With B2GP-PLYP-D3(BJ)//ωB97X-D3(BJ), we obtain for the gas-phase dissociative electron attachment e⁻ + GaMe2(OAc) → GaMe2⁻ + OAc (remark: not checked against measurements) an E$_{th}$ (thermochemical, 0 K) of 4.10 eV.
Calculations on the gas-phase dissociative ionization e⁻ + SnF4(py) → SnF4⁺ + pyridine + 2 e⁻ (py: pyridine) with PBE0-D3(BJ)//ωB97X-D3(BJ) (remark: not checked against measurements) yield an E$_{th}$ (thermochemical, 0 K) of 15.12 eV.
Calculations on dissociative electron attachment to gas-phase CH₃CHFCH₃ forming CH₃⁻ and CH₃CHF (parent molecule: 2-fluoropropane) with r²SCAN-D4//ωB97X-D3(BJ) (remark: not checked against measurements) yield an E$_{th}$ (thermochemical, 0 K) of 3.63 eV.
With CCSD(T)//ωB97X-D3(BJ), we obtain for the gas-phase dissociative ionization e⁻ + Hf(OH)3 → Hf(OH)2⁺ + OH + 2 e⁻ (remark: not checked against measurements) an E$_{th}$ (thermochemical, 0 K) of 12.07 eV.
With CCSD(T)//ωB97X-D3(BJ), we obtain for dissociative ionization of gas-phase ZrCl$_{3}$ by electron impact to give ZrCl$_{2}$⁺ + Cl + 2e⁻ (remark: not checked against measurements) an E$_{th}$ (thermochemical, 0 K) of 12.54 eV.
With r²SCAN-D4//ωB97X-D3(BJ), we obtain for the electron-impact fragmentation of VOCl gas into the cation VCl⁺ and the atomic anion O⁻ (remark: not checked against measurements) an E$_{th}$ (thermochemical, 0 K) of 12.54 eV.
Calculations on HfOCl⁻ formation by electron attachment to gas-phase HfOCl$_{2}$ with loss of a neutral chlorine atom with r²SCAN-D4//ωB97X-D3(BJ) (remark: not checked against measurements) yield an E$_{th}$ (thermochemical, 0 K) of 3.33 eV.
Calculations on the electron-impact fragmentation of CClBr gas into the cation CBr⁺ and the atomic anion Cl⁻ with ωB97M-V//ωB97X-D3(BJ) (remark: not checked against measurements) yield an E$_{th}$ (thermochemical, 0 K) of 8.53 eV.
Calculations on the gas-phase ion-pair formation e⁻ + VO(OMe)3 → V(OMe)3⁺ + O⁻ + e⁻ with B2GP-PLYP-D3(BJ)//ωB97X-D3(BJ) (remark: not checked against measurements) yield an E$_{th}$ (thermochemical, 0 K) of 11.82 eV.
With PBE0-D3(BJ)//ωB97X-D3(BJ), we obtain for the gas-phase dissociative ionization e⁻ + ZnMe(CH2tBu) → Zn(CH2tBu) + CH3⁺ + 2 e⁻ (remark: not checked against measurements) an E$_{th}$ (thermochemical, 0 K) of 12.99 eV.
With ωB97M-V//ωB97X-D3(BJ), we obtain for the gas-phase DEA pathway from Mg(SH)$_{2}$ to the fragment anion SH⁻ and its neutral counterpart Mg(SH) (remark: not checked against measurements) an E$_{th}$ (thermochemical, 0 K) of 1.35 eV.
With ωB97M-V//ωB97X-D3(BJ), we obtain for the gas-phase DEA reaction PH$_{2}$(CF$_{3}$) + e⁻ → PH(CF$_{3}$) + H⁻ (remark: not checked against measurements) an E$_{th}$ (thermochemical, 0 K) of 2.76 eV.
Calculations on ReO$_{2}$Cl⁻ formation by electron attachment to gas-phase ReO$_{3}$Cl with loss of a neutral oxygen atom with ωB97M-V//ωB97X-D3(BJ) (remark: not checked against measurements; unsure, as CCSD(T) disagrees) yield an E$_{th}$ (thermochemical, 0 K) of 3.14 eV.
Calculations on the gas-phase dissociative ionization e⁻ + MoF3 → MoF2⁺ + F + 2 e⁻ with ωB97M-V//ωB97X-D3(BJ) (remark: not checked against measurements) yield an E$_{th}$ (thermochemical, 0 K) of 14.12 eV.
With PBE0-D3(BJ)//ωB97X-D3(BJ), we obtain for the gas-phase dissociative electron attachment e⁻ + EtSH → CH2SH⁻ + CH3 (parent molecule: ethanethiol) (remark: not checked against measurements) an E$_{th}$ (thermochemical, 0 K) of 2.99 eV.
With B2GP-PLYP-D3(BJ)//ωB97X-D3(BJ), we obtain for the gas-phase dissociative ionization e⁻ + Si(NEtMe)(OMe)3 → Si(NEtMe)(OMe)2⁺ + OCH3 + 2 e⁻ (remark: not checked against measurements) an E$_{th}$ (thermochemical, 0 K) of 10.72 eV.
Calculations on the electron-impact fragmentation of CH$_{2}$FCN gas into the cation CHFCN⁺ and the atomic anion H⁻ (parent molecule: fluoroacetonitrile) with B2GP-PLYP-D3(BJ)//ωB97X-D3(BJ) (remark: not checked against measurements) yield an E$_{th}$ (thermochemical, 0 K) of 13.14 eV.
With r²SCAN-D4//ωB97X-D3(BJ), we obtain for dissociative ionization of gas-phase MoF(NH$_{2}$) by electron impact to give Mo(NH$_{2}$)⁺ + F + 2e⁻ (remark: not checked against measurements) an E$_{th}$ (thermochemical, 0 K) of 12.38 eV.
With ωB97M-V//ωB97X-D3(BJ), we obtain for the gas-phase DEA reaction VI$_{2}$ + e⁻ → VI + I⁻ (remark: not checked against measurements) an E$_{th}$ (thermochemical, 0 K) of 0.24 eV.
With r²SCAN-D4//ωB97X-D3(BJ), we obtain for dissociative ionization of gas-phase SiF$_{2}$Br$_{2}$ by electron impact to give SiF$_{2}$Br⁺ + Br + 2e⁻ (remark: not checked against measurements) an E$_{th}$ (thermochemical, 0 K) of 12.53 eV.
With B2GP-PLYP-D3(BJ)//ωB97X-D3(BJ), we obtain for the gas-phase dissociative ionization e⁻ + TeCl(SMe) → TeCl⁺ + SMe + 2 e⁻ (remark: not checked against measurements) an E$_{th}$ (thermochemical, 0 K) of 11.01 eV.
With r²SCAN-D4//ωB97X-D3(BJ), we obtain for the gas-phase dissociative ionization e⁻ + Ta(O)H → TaO⁺ + H + 2 e⁻ (remark: not checked against measurements; a ground state's spin is unsure) an E$_{th}$ (thermochemical, 0 K) of 10.52 eV.
With CCSD(T)//ωB97X-D3(BJ), we obtain for the electron-impact fragmentation of SiHCl$_{2}$I gas into the cation SiHClI⁺ and the atomic anion Cl⁻ (remark: not checked against measurements) an E$_{th}$ (thermochemical, 0 K) of 8.59 eV.
Calculations on the gas-phase dissociative electron attachment e⁻ + FeCpEt(CO) → FeCpEt⁻ + CO with r²SCAN-D4//ωB97X-D3(BJ) (remark: not checked against measurements; a ground state's spin is unsure) yield an E$_{th}$ (thermochemical, 0 K) of 1.07 eV.